Computed values

Sc2NbN in Immm was studied in r²SCAN, where its magnetization M equals 0.00 μ_B/atom.
ZrMnAl in Amm2 was studied in r²SCAN (remark: the magnetic order is undecided), where its magnetization M equals 0.38 μ_B/atom.
Within HSE06+D3, Ag2HgGeSe3S in Cm is found to have a magnetization M of 0.00 μ_B/atom.
β-VTeO4 was studied in r²SCAN+U (remark: the magnetic order is undecided), where its magnetization M equals 0.17 μ_B/atom.
Within r²SCAN, LiAg3 in Pm-3m is found to have a magnetization M of 0.00 μ_B/atom.
Sr8InAl11O24Se2 in P-4 was studied in HSE06, where its magnetization M equals 0.00 μ_B/atom.
Y2CoAl8 in P4/mmm was studied in r²SCAN, where its magnetization M equals 0.00 μ_B/atom.
Within r²SCAN, La2Sc2O in P-3m1 is found to have a magnetization M of 0.00 μ_B/atom.
Within r²SCAN, EuHfN2 in R-3m is found to have a magnetization M of 0.00 μ_B/atom.
CaRu4B4 in P4_2/n was studied in r²SCAN, where its magnetization M equals 0.00 μ_B/atom.
CaMgO2 in R-3m was studied in r²SCAN+rVV10, where its magnetization M equals 0.00 μ_B/atom.
Within r²SCAN, Ho5CuS4 in C2/m (remark: 4f moments left out) is found to have a magnetization M of 0.00 μ_B/atom.
Within r²SCAN, NiIr2F9 in P321 (remark: the magnetic order is undecided) is found to have a magnetization M of 0.25 μ_B/atom.
Within r²SCAN, Ni3Sn in Pmmn is found to have a magnetization M of 0.00 μ_B/atom.
Within r²SCAN+rVV10, C5H9O2N in P2_1/c is found to have a magnetization M of 0.00 μ_B/atom.
Within revTPSS, WRh5 in Cmmm is found to have a magnetization M of 0.00 μ_B/atom.
La27Ir17Si in P1 was studied in r²SCAN (remark: the magnetic order is undecided), where its magnetization M equals 0.03 μ_B/atom.
Within r²SCAN, Ba2ScO3F in Immm is found to have a magnetization M of 0.00 μ_B/atom.
Within r²SCAN, K2Ca2Si2O7 in P-31m is found to have a magnetization M of 0.00 μ_B/atom.
Within r²SCANh, Y17BiIr6O36 in P1 is found to have a magnetization M of 0.00 μ_B/atom.
Cu2C3S3 in P-1 was studied in r²SCAN+rVV10, where its magnetization M equals 0.00 μ_B/atom.
Ta5Ru3 in Cmmm was studied in r²SCAN, where its magnetization M equals 0.00 μ_B/atom.
Within r²SCAN, Cu2HgSnTe2Se2 in Fmm2 is found to have a magnetization M of 0.00 μ_B/atom.
Ni3Rh2 in Immm was studied in r²SCAN, where its magnetization M equals 0.89 μ_B/atom.